* B2 AlNi (Pm-3m), -0.5% biaxial strain in the (001) plane: PBE (remark: without LO-TO splitting) ω_max(Γ) 292 cm-1
* Cd2MgPAs (P3m1), +3.6% uniaxial strain along [11-20], other dimensions held: MACE-MPA-0 (machine-learned potential) (remark: without LO-TO splitting) ω_max(Γ) 196 cm-1